Computed values

hydroxylated (101) surface of α-cristobalite SiO₂, 4.9 OH nm⁻², all single silanols, reaction Al-O-H* + Hf(NMe2)4 → Al-O-Hf(NMe2)3* + HNMe2 (next cycle's ligand exchange; following O-H* + AlMe3 → O-AlMe2* + CH4 and then O-AlMe2* + H2O → O-AlMe(OH)* + CH4 and then O-AlMe(OH)* + H2O → O-Al(OH)2* + CH4; the grafted Al is bonded to one O and one OH of the surface), 1.63 nm² cell by r²SCAN+rVV10 (remark: other bonds change too) => QTAIM (Bader) charge of the reacting O atom at the transition state -1.47 e, QTAIM (Bader) charge of the reacting H atom at the transition state 0.58 e, QTAIM (Bader) charge of the reacting Hf atom at the transition state 2.49 e, QTAIM (Bader) charge of the reacting N atom at the transition state -1.25 e